Simulation summary

ωB97M-V/C-PCM//B3LYP-D4 predicts that Si-O scission by HF(aq) + H3O⁺(aq) in Si(OH)3-OAl(OH)2(H2O) (Al silicate cluster) (associative reaction path, 1 M etchant as a preformed complex, 3 added explicit waters) (remark: this method missed its lab check; the change with temperature is unreliable; the metal has fewer neighbors than in many solids, so may react far more easily than its film; the metal may hold too few waters; forms with a further bridge, which can be much lower, were left out) has a log10 of the Eyring rate per bond in s⁻¹ (80 °C, 1 mol/L of preassociated etchant) of 4.0. PBEsol on HSE06 geometries gives an Y substitutional on Al adjacent to the N vacancy (YAl–VN) in wurtzite AlN (P63mc) (charge -2, spin 1/2, about Cs symmetry, nucleus: N with 4 Al at 1.86 to 1.99 Å, 3.53 Å from the atom with the most spin, mean of 2 alike) (remark: the sign means little, as η is near 1) a quadrupole coupling eQVzz/h of ¹⁴N of -0.27 MHz. DD-r2SCAN gives Fe on Ga's site next to a vacancy of N in wurtzite GaN (P63mc) (net spin 5 μB at charge +1 and 4 μB at charge 0) (remark: such barriers missed their lab check, and real ones can be far lower) a Marcus capture barrier (electron capture at charge +1) of 0.76 eV, a classical capture barrier from the configuration-coordinate curves (hole capture at charge 0) of 0.80 eV and a Marcus capture barrier (hole capture at charge 0) of 0.79 eV. DFT-r2SCAN gives an O atom (bonded to 2 Ga; 3.58 Å from the defect) at interstitial H (charge +1; as a hydroxyl; nearest metals Ga at 2.4 Å, In at 2.7 Å, Ga at 3.0 Å, Zn at 3.1 Å and Ga at 3.4 Å) in amorphous indium gallium zinc oxide with an atomic ratio of In:Ga:Zn = 1:4:1 (remark: not checked against measurements; a learned potential made the glass; without the cell's charged background, about 0.2 eV higher per unit of positive charge; with the core hole its sign may differ) an initial-state O 1s binding-energy shift (relative to its element's mean in the defect-free film) of -0.32 eV and an initial-state O 1s binding-energy shift (relative to the same atom without the defect) of -0.20 eV. rev-vdW-DF2 gives a 6-atom Al cluster on hydroxylated monoclinic HfO2(-111), with 2.3 terminal OH and 2.3 bridging OH per nm² (most stable configuration found, no reaction with the surface) (remark: the same calculation in r2SCAN+rVV10 missed its lab check; rests on an intact structure that is metastable against reacting with the surface) a binding energy per atom against isolated adatoms (positive if bound) of 0.40 eV, an energy to detach one atom as an isolated adatom of 0.67 eV, an energy per atom relative to the bulk metal of 0.81 eV, a binding energy per atom against free atoms (positive if bound) of 2.54 eV, an energy to split into adsorbed clusters of 4 and 2 atoms of 1.23 eV and an energy to split into adsorbed clusters of 3 and 3 atoms of 1.40 eV. DFT-PBEsol predicts that the band of the Si-O stretch of OH bonded to Si (one mode per cell) at the reacting site after the step O-HfCl(OH)2* + H2O → O-Hf(OH)3* + HCl (earlier: HfCl4 binds at O-H and loses Cl as HCl, then H2O replaces the grafted group's Cl with OH, releasing HCl (twice)) on hydroxylated (101) face of α-cristobalite SiO2 with 4.9 OH nm⁻² present as single silanols (1.6 nm² supercell) (remark: such values missed their lab check in r2SCAN+rVV10; the product may have lower forms) has a harmonic wavenumber of 943 cm-1. optB88-vdW//rev-vdW-DF2 gives the reaction Ru(cymene)(chd)* + O* → Ru(chd)* + cyclo[C(CH(CH3)2)CHCHC(CH3)(O)CHCH]* on Ru(10-11) (chd: 1,3-cyclohexadiene, cymene: p-cymene) (remark: the same calculation in rev-vdW-DF2 missed its lab check; the path may rise further; only an estimate, as no saddle converged) an activation barrier from the separately adsorbed reactants of 1.56 eV. HSE06 on r2SCAN+rVV10 geometries gives ZrSSe on ZrSe2 with the Se plane at the interface (Se-Zr-S upward), AbC BcA stacking (anion positions in capital letters, lowest plane first, strained to remove the lattice mismatch) (remark: not checked against measurements) a calculated band gap of 1.01 eV. r2SCAN-D4//ωB97X-D3(BJ) gives the gas-phase abstraction Ru(acac)2(CO)2 + CH3 → Ru(CH3C(O)CHC(CH2)O)(acac)(CO)2 + CH4 (acac: acetylacetonate) (remark: the same calculation in ωB97M-V missed its lab check on activation energies) an activation enthalpy at 298 K (from separated reactants, doublet path) of 19.6 kJ/mol. DFT-HSE06 predicts that a N substitutional on O adjacent to a Si substitutional on La (NO–SiLa) in hexagonal La2O3 (charge -1, spin 1/2, on the O site with 4 La at a mean 2.39 Å, about C1 symmetry, nucleus: La with 7 O at 2.33 to 2.85 Å, 3.76 Å from the atom with the most spin) (remark: this charge is never the stable one; the cell is far too small for this state; the isotropic part lacks core polarization) has an isotropic ¹³⁹La hyperfine coupling a of 58.4 MHz and an axial ¹³⁹La hyperfine coupling b (A∥ = a + 2b) of 5.42 MHz. DFT-r2SCAN predicts that a Zn atom (bonded to 5 O; 3.77 Å from the defect) at an O vacancy with one H 3.4 Å away (charge -1; as H on metal; the missing O was bonded to 1 Ga and 2 Zn; the metals nearest to the vacant site are Zn at 1.6 Å, Zn at 1.7 Å, Zn at 2.1 Å, Zn at 2.2 Å and Zn at 3.3 Å) in amorphous indium gallium zinc oxide with an atomic ratio of In:Ga:Zn = 1:1:4 (remark: not checked against measurements; a learned potential made the glass; it may ionize in a larger cell; metals trap two of the electrons, and in HSE06 such forms are almost never as stable as charge +1; includes a lasting rearrangement of the glass; without the cell's charged background, about 0.2 eV higher per unit of positive charge; with the core hole its sign may differ) has an initial-state Zn 1s binding-energy shift (relative to its element's mean in the defect-free film) of -0.28 eV and an initial-state Zn 1s binding-energy shift (relative to the same atom without the defect) of 0.01 eV. r2SCAN+rVV10 gives a monolayer of Ga2Se2Te adopting the α-In2Se3 structure, layer sequence Te–Ga–Se–Ga–Se from top to bottom (the polar form is the one with its fourfold metal below, in a form with both metals fourfold, on its own relaxed lattice) (remark: not checked against measurements; the gap closes away from the polar form, so it's sensitive to the k-mesh) an energy relative to the polar form of -38.17 meV per 5-atom cell. rev-vdW-DF2 predicts that RuH2(PF3) adsorbed on Al/Ru-terminated RuAl(110) (remark: a ligand is bound by another atom than usual; some starts fell apart, so it may be short-lived) has a shortest bond from adsorbate Ru to surface Al of 2.43 Å, a shortest bond from adsorbate Ru to surface Ru of 2.51 Å, a shortest bond from adsorbate P to surface Ru of 2.16 Å, a shortest bond from adsorbate H to surface Ru of 1.79 Å, a Ru-F bond length within the adsorbate of 2.33 Å and a longest F-P bond length within the adsorbate of 1.69 Å. harmonic transition-state theory on r2SCAN+rVV10//rev-vdW-DF2 predicts that I elimination from adsorbed cyclo[CH(SiI2)CHCHCHCH] to cyclo[CH(SiI)CHCHCHCH]* and I* on the ZrSi2(021) surface terminated by Si (axes c < a < b) (remark: the same calculation in rev-vdW-DF2 missed its lab check on barriers; the saddle is mainly another motion than the bond's breaking) has a log10 of the forward rate constant in s⁻¹ (200 °C) of 11.7, a log10 of the forward rate constant in s⁻¹ (300 °C) of 11.9, a log10 of the forward rate constant in s⁻¹ (400 °C) of 12.0 and a log10 of the backward rate constant in s⁻¹ (300 °C, per site at unit coverages) of 1.7. ωB97M-V//ωB97X-D3(BJ) predicts that the gas-phase abstraction Ru(Me-amd)2(CO)2 + CH3 → Ru(CH3NC(CH3)NCH2)(Me-amd)(CO)2 + CH4 (Me-amd: N,N'-dimethylacetamidinate) has a Eckart tunneling factor at the highest transition state (100 °C) of 4.2, a Eckart tunneling factor at the highest transition state (200 °C) of 2.4, a Eckart tunneling factor at the highest transition state (300 °C) of 1.8 and a Eckart tunneling factor at the highest transition state (400 °C) of 1.5. DFT-r2SCAN predicts that a Zn atom (bonded to 4 O and 1 H; to 4 O without the defect; 1.78 Å from the defect) at an O vacancy with one H 2.7 Å away (charge -1; as H on metal; the missing O was bonded to 4 Zn; the metals nearest to the vacant site are Zn at 1.6 Å, Zn at 1.7 Å, Zn at 1.7 Å, Zn at 2.8 Å and Zn at 3.1 Å) in amorphous InZnO_x (In/Zn = 1/5) (remark: such values missed their lab check; a learned potential made the glass; metals trap two of the electrons, and in HSE06 such forms are almost never as stable as charge +1) has a quadrupole coupling C_Q of ⁶⁷Zn of 8.0 MHz and a field-gradient asymmetry η of 0.28.